| compound | case | method | remark | thermodynamic threshold (T = 0 K) [eV] |
|---|---|---|---|---|
| gas-phase ion-pair formation e⁻ + SbH2(vinyl) → SbH(vinyl)⁺ + H⁻ + e⁻ | - | ωB97M-V//ωB97X-D3(BJ) | not checked against measurements | 9.73 |
| dissociative electron attachment to gas-phase HCHO yielding CH2⁻ + O | - | ωB97M-V//ωB97X-D3(BJ) | not checked against measurements | 7.05 |
| reaction AlFCl(g) + e⁻ → AlF⁺(g) + Cl⁻(g) + e⁻ | - | r2SCAN-D4//ωB97X-D3(BJ) | not checked against measurements | 9.06 |
| gas-phase dissociative electron attachment e⁻ + HNEtMe → CH2NHMe + CH3⁻ | parent molecule: ethylmethylamine | CCSD(T)//ωB97X-D3(BJ) | not checked against measurements | 3.41 |
| ZrCl2(NCO)⁺ + Cl + 2e⁻ channel in electron ionization of gaseous ZrCl3(NCO) | - | ωB97M-V//ωB97X-D3(BJ) | not checked against measurements | 12.56 |
| gas-phase dissociative electron attachment e⁻ + SiCl(NMe2)3 → Si(NMe2)3 + Cl⁻ | - | B2GP-PLYP-D3(BJ)//ωB97X-D3(BJ) | not checked against measurements | 1.55 |
| gas-phase dissociative electron attachment e⁻ + MgEt2 → MgEt⁻ + C2H5 | - | CCSD(T)//ωB97X-D3(BJ) | not checked against measurements | 1.46 |
| gas-phase dissociative electron attachment e⁻ + Me2SO → CH3S(O)CH2 + H⁻ | parent molecule: dimethyl sulfoxide | PBE0-D3(BJ)//ωB97X-D3(BJ) | not checked against measurements | 3.57 |
| the gas-phase dissociative ionization e⁻ + AsCl2(SMe) → AsCl2⁺ + SMe + 2 e⁻ | - | r2SCAN-D4//ωB97X-D3(BJ) | not checked against measurements | 11.08 |
| the gas-phase ion-pair formation e⁻ + SnF3(NH2) → SnF2(NH2)⁺ + F⁻ + e⁻ | - | CCSD(T)//ωB97X-D3(BJ) | not checked against measurements; a structure keeps a stray imaginary mode | 10.19 |
| gas-phase dissociative electron attachment e⁻ + PH(iPr) → P(iPr) + H⁻ | - | ωB97M-V//ωB97X-D3(BJ) | not checked against measurements | 2.51 |
| gas-phase dissociative electron attachment e⁻ + 4-ClC6H4NH2 → C6H6N (SMILES Nc1cc[c]cc1) + Cl⁻ | parent molecule: 4-chloroaniline | r2SCAN-D4//ωB97X-D3(BJ) | not checked against measurements | 0.49 |
| gas-phase dissociative electron attachment e⁻ + Cu(OH)(dmap) → Cu(dmap) + OH⁻ | dmap: 1-dimethylamino-2-propoxo | B2GP-PLYP-D3(BJ)//ωB97X-D3(BJ) | not checked against measurements | 1.00 |
| the gas-phase dissociative ionization e⁻ + BH(CO) → B(CO)⁺ + H + 2 e⁻ | - | r2SCAN-D4//ωB97X-D3(BJ) | not checked against measurements | 13.82 |
| the gas-phase ion-pair formation e⁻ + SiEt2Cl2 → SiEt2Cl⁺ + Cl⁻ + e⁻ | - | CCSD(T)//ωB97X-D3(BJ) | not checked against measurements | 7.99 |
| gas-phase ion-pair formation e⁻ + HfMe(NMe2) → Hf(NMe2)⁺ + CH3⁻ + e⁻ | - | B2GP-PLYP-D3(BJ)//ωB97X-D3(BJ) | not checked against measurements; the spin-orbit correction may lower a closed shell slightly too much | 8.87 |